Computed values

When an O atom (bonded to 1 In, 1 Ga and 1 Zn; 3.23 Å from the defect) at an O vacancy (charge 0; the missing O was bonded to 2 In and 2 Zn; nearest metals In at 1.7 Å, Zn at 1.9 Å, In at 2.1 Å, Zn at 2.1 Å and Ga at 3.4 Å) in amorphous InGaZnO4 of low density (5.24 g/cm³) is calculated with LAK on r²SCAN geometries (remark: such values missed their lab check; a learned potential made the glass), the nuclear quadrupole coupling constant C_Q of ¹⁷O is 4.23 MHz.